* wolframite-type ScTaO4, (110)-oriented surface, slab thickness = 7.3 Å: r²SCAN electron affinity χ 3.05 eV
* In5N2As2Sb (space group Cm, no. 8), (010)-oriented surface, slab thickness = 6.0 Å: HSE06 electron affinity χ 4.07 eV
* Cs2Al2P2S (space group C2/m, no. 12), (010)-oriented surface, slab thickness = 4.0 Å: WC electron affinity χ 1.66 eV
* Rb2TeCl2Br4 (space group I4/m, no. 87), (101)-oriented surface, slab thickness = 12.2 Å: SCAN+rVV10 electron affinity χ 3.90 eV
* PbSnSe2 (space group R3m), sheet, 1 layer: HISS (remark: doubtful) electron affinity χ 5.06 eV
* ilmenite-type ZnSnO3 (space group R-3), (11-20) surface, 10.6 Å film: LDA electron affinity χ 6.02 eV
* MgPbSSe (space group P-6m2, no. 187), (11-20)-oriented surface, slab thickness = 10.0 Å: SCAN+rVV10 electron affinity χ 4.06 eV
* Cs4KH5 (space group R-3m, no. 166), (11-20)-oriented surface, slab thickness = 4.3 Å: GAM electron affinity χ 0.98 eV
* Sb4Se5S, nanosheet: LDA (remark: doubtful) electron affinity χ 4.69 eV
* 2H-WTe2, nanosheet, 3 layers thick: r2SCAN+rVV10 electron affinity χ 3.74 eV
* foordite SnNb2O6, (001)-oriented surface, slab thickness = 8.3 Å: r²SCAN electron affinity χ 4.38 eV
* Cu2HfS2Se (space group C2/m), (001) surface, 13.3 Å film: HSE12 electron affinity χ 3.35 eV